Simulation summary

GdSn2 (Cmcm) by MACE-MPA-0 (machine-learned potential) => formation energy -0.61 eV per atom